{"formula": "Hf₂Zr₆N", "sg": "P3̄m1, No. 164", "case": "(112̄1) facet", "xc": "r2SCAN", "surface energy per unit area [J/m²]": 2.05}
{"formula": "Tl₂ZnGeTe₄", "sg": "I4̄2m, No. 121", "case": "(310) facet", "xc": "r2SCAN+rVV10", "surface energy per unit area [J/m²]": 0.39}
{"formula": "CsNbN₂", "sg": "I4̄2d, No. 122", "case": "(100) facet", "xc": "r2SCAN+rVV10", "surface energy per unit area [J/m²]": 1.52}
{"formula": "Hf₂O", "sg": "P3̄1m, No. 162", "case": "(0001) facet", "xc": "r2SCAN+rVV10", "surface energy per unit area [J/m²]": 1.98}
{"formula": "BaZrTe₃", "sg": "Pnma, No. 62", "case": "(102) facet", "xc": "r2SCAN+rVV10", "surface energy per unit area [J/m²]": 0.48}
{"formula": "WC-type ZrSe", "case": "(112̄0) facet", "xc": "r2SCAN+rVV10", "surface energy per unit area [J/m²]": 1.79}
{"formula": "olivine-type Ca₂SiS₄", "case": "(121) facet", "xc": "r2SCAN", "surface energy per unit area [J/m²]": 0.58}
{"formula": "Zr₅Pb₃", "sg": "P6₃/mcm, No. 193", "case": "(112̄0) facet", "xc": "r2SCAN+rVV10", "surface energy per unit area [J/m²]": 1.65}
{"formula": "Ta₄GaB", "sg": "P4/nbm, No. 125", "case": "(211) facet", "xc": "r2SCAN", "surface energy per unit area [J/m²]": 2.82}
{"formula": "ScNbN₂", "sg": "P6₃/mmc, No. 194", "case": "(202̄1) facet", "xc": "r2SCAN", "surface energy per unit area [J/m²]": 2.51}
{"formula": "V3MnIr4", "sg": "Cmmm", "case": "(111) surface", "xc": "r2SCAN", "surface energy per unit area [J/m²]": 2.76}
{"formula": "Nb5Ru", "sg": "Cmmm", "case": "(101) surface", "xc": "r2SCAN", "surface energy per unit area [J/m²]": 2.67}
{"formula": "pyrochlore Y₂Hf₂O₇", "case": "(211) facet", "xc": "r2SCAN", "surface energy per unit area [J/m²]": 1.83}
{"formula": "Zr6Rh7Ga16", "sg": "Fm-3m", "case": "(210) surface", "xc": "r2SCAN", "surface energy per unit area [J/m²]": 1.62}
{"formula": "Co₁₄Ni", "sg": "P4₂/mnm, No. 136", "case": "(100) facet", "xc": "r2SCAN", "surface energy per unit area [J/m²]": 2.53}
{"formula": "La₃Cu₂", "sg": "R3̄, No. 148", "case": "(0001) facet", "xc": "r2SCAN", "surface energy per unit area [J/m²]": 0.79}
{"formula": "zinc blende SiC", "case": "(110) facet", "lab value": "SiC (hexagonal, P63mc): mean surface energy = 3 J/m²", "xc": "r2SCAN", "surface energy per unit area [J/m²]": 3.19}
{"formula": "TiGaGe", "sg": "Cmcm, No. 63", "case": "(111) facet", "xc": "r2SCAN", "surface energy per unit area [J/m²]": 1.39}
{"formula": "zircon-type YAsO4", "sg": "I41/amd", "case": "(100) surface", "xc": "r2SCAN", "surface energy per unit area [J/m²]": 0.71}
{"formula": "AgAlSiSe₄", "sg": "I4̄, No. 82", "case": "(100) facet", "xc": "r2SCAN+rVV10", "surface energy per unit area [J/m²]": 0.59}
{"formula": "Pd₂BiSb", "sg": "P6̄m2, No. 187", "case": "(101̄0) facet", "xc": "r2SCAN+rVV10", "surface energy per unit area [J/m²]": 0.94}
{"formula": "Cu₇Au₃", "sg": "C2/m, No. 12", "case": "(112̄) facet", "xc": "r2SCAN", "surface energy per unit area [J/m²]": 1.27}
{"formula": "Hf₂AgN", "sg": "Cmcm, No. 63", "case": "(021) facet", "xc": "r2SCAN", "surface energy per unit area [J/m²]": 2.03}
{"formula": "V₂Rh₅Ge", "sg": "P4/mmm, No. 123", "case": "(112) facet", "xc": "r2SCAN", "surface energy per unit area [J/m²]": 1.98}